Calculated properties

formula & case & method & nearest-neighbour Cu–S distance, charge state -1 [Å] & Cu off-site displacement, q = -1 [Å] \\
\hline
B1 lead sulphide & point defect Cu$_{\mathrm{Pb}}$ & HSE06 & 2.31 & 1.31 \\